Task: estimate the HSE06+SOC result for the interface of InP with InxAl1−xAs (x = 0.9375), (001) orientation, at the in-plane lattice constant of InP.
Answer: ΔEc (In0.9375Al0.0625As relative to InP) -0.383 eV, ΔEv (InP relative to In0.9375Al0.0625As) -0.537 eV, calculated band gap of InP 1.38 eV and calculated band gap of In0.9375Al0.0625As 0.465 eV

Task: estimate the r²SCAN+rVV10 with HSE06 band edges result for the MgSe2 (100) [Pa-3]/HfO2 (11-1) [P21/c] heterojunction.
Answer: ΔEv (MgSe2 relative to HfO2) 2.44 eV and ΔEc (MgSe2 relative to HfO2) -0.562 eV

Task: estimate the r²SCAN+rVV10 with HSE06 band edges result for the AlP (111)A [F-43m]/ZnS (0001)B [P63mc] [4H polytype] heterojunction.
Answer: ΔEv (AlP relative to ZnS) 0.338 eV and ΔEc (AlP relative to ZnS) -0.838 eV

Q: What does r²SCAN+rVV10 with HSE06 band edges give for the CuGaO2 (01-12) [R-3m]/AgI (110) [F-43m] heterojunction?
A: The ΔEv (CuGaO2 relative to AgI) is -0.164 eV and the ΔEc (CuGaO2 relative to AgI) is 0.000541 eV.

When the interface of Si with CdTe is measured, the valence band offset is 0.75 eV (Si's edge is the higher, amorphous Si on cleaved CdTe, photoemission) and the conduction band offset is 0.42 eV (Si's edge is the higher, amorphous Si on cleaved CdTe, photoemission).
Q: What does r²SCAN+rVV10 with HSE06 band edges give for the CdTe (110) [F-43m]/Si (100) [Fd-3m] heterojunction, lattice match 2?
A: The ΔEv (CdTe relative to Si) is -0.662 eV and the ΔEc (CdTe relative to Si) is -0.487 eV.

Task: estimate the r²SCAN+rVV10 result for a Mo2GaC (0001) [P63/mmc]/HfZrO4 (001) [P21] [ferroelectric hafnia (100)] stack (remark: this method failed a lab check: work of separation).
Answer: work of separation W_sep 2.33 J/m^2

Q: What does r²SCAN+rVV10 with HSE06 band edges give for CuAu(101) on LaOCl(001) (matlockite structure)?
A: The ΦBn is 2.21 eV.

Task: estimate the r²SCAN+rVV10 result for a Se (10-10) [P3121]/SrO (100) [Fm-3m] stack.
Answer: work of separation W_sep 0.443 J/m^2, minimum distance across the interface d_min 1.94 angstrom and interface dipole 1.31 eV